Calculated properties

| crystal | case | method | remark | result |
|---|---|---|---|---|
| non-crystalline GeSe₂ | one NH3 molecule, at one cell's bottleneck, centred 2 Å from the nearest atom of the undisturbed glass, closest contact H to Se 2.40 Å | r2SCAN+rVV10 | not checked against measurements; a learned potential made the glass; a lower path may be missing; the top is approximate, as no saddle converged | E_a for permeation (highest transition state on the easiest route through the glass vs. the free gas) 0.30 eV; ΔZPE (permeation barrier) 0.09 eV |
| amorphous GeS2 | one HF molecule | rev-vdW-DF2 on r2SCAN+rVV10 geometries | not checked against measurements; a learned potential made the glass | median activation energy of permeability for 5 model cells (peak of the lowest-barrier path across the glass, gas-phase reference) -0.02 eV; median diffusion barrier over 5 cells (highest point on the lowest-barrier path through the glass, relative to the lowest-energy site) 0.41 eV |
| amorphous MgAl2O4 | one N2 molecule | r2SCAN+rVV10 | not checked against measurements; a learned potential made the glass; in some cells a lower path may be missing, or what the saddle joins is unconfirmed, or the top is approximate, as no saddle converged, or the gas is partly an ion, which semilocal DFT favours | median activation energy of permeability for 5 model cells (peak of the lowest-barrier path across the glass, gas-phase reference) 3.79 eV; gas permeation activation barrier with zero-point vibrational energy (free gas to the highest point on the easiest path through the amorphous matrix, median for 5 cells) 3.86 eV |
| amorphous SiC:H dielectric whose H atomic fraction is 42% (represented by Si₄₀C₄₄H₆₀) | one He atom, at one cell's bottleneck, in a ring of 13 Si and 13 C atoms, centred 1.23 Å from the nearest atom of the undisturbed glass, closest contact He to H 1.78 Å | r2SCAN on r2SCAN+rVV10 geometries | not checked against measurements; the glass is a bond-switching model | E_a for permeation (highest transition state on the easiest route through the glass vs. the free gas) 0.64 eV; E_a for diffusion (highest transition state on the easiest route through the glass vs. the most stable site) 0.61 eV |
| amorphous SiO2 of ordinary density, built by bond switching | one Xe atom | PBE0-D3(BJ) on r2SCAN+rVV10 geometries | not checked against measurements; the glass is a bond-switching model | median activation energy of permeability for 5 model cells (peak of the lowest-barrier path across the glass, gas-phase reference) 2.44 eV; median diffusion barrier over 5 cells (highest point on the lowest-barrier path through the glass, relative to the lowest-energy site) 2.66 eV |
| non-crystalline TiSi₂O₆ | one NO molecule, at one cell's bottleneck, in a ring of 3 Ti, 4 Si and 7 O atoms, centred 1.97 Å from the nearest atom of the undisturbed glass, closest contact N to O 2.40 Å | r2SCAN on r2SCAN+rVV10 geometries | not checked against measurements; a learned potential made the glass; the search can miss sites where the gas takes an electron or reacts | E_a for permeation (highest transition state on the easiest route through the glass vs. the free gas) 0.79 eV; E_a for diffusion (highest transition state on the easiest route through the glass vs. the most stable site) 1.02 eV |
| non-crystalline ZrSiO₄ | one H2 molecule, at one cell's bottleneck, in a ring of 5 Zr, 4 Si and 9 O atoms, centred 2.04 Å from the nearest atom of the undisturbed glass, closest contact H to O 2.17 Å | rev-vdW-DF2 on r2SCAN+rVV10 geometries | not checked against measurements; a learned potential made the glass | E_a for permeation (highest transition state on the easiest route through the glass vs. the free gas) 0.74 eV; E_a for diffusion (highest transition state on the easiest route through the glass vs. the most stable site) 0.75 eV |
| non-crystalline TiO₂ | one H2O molecule, at one cell's bottleneck, in a ring of 7 Ti and 7 O atoms, centred 1.6 Å from the nearest atom of the undisturbed glass, closest contact H to O 1.48 Å | PBE0-D3(BJ) on r2SCAN+rVV10 geometries | not checked against measurements; a learned potential made the glass; bonds of the glass change; for the intact gas, which may also react with the glass; a lower path may be missing | E_a for permeation (highest transition state on the easiest route through the glass vs. the free gas) 1.51 eV; E_a for diffusion (highest transition state on the easiest route through the glass vs. the most stable site) 2.12 eV |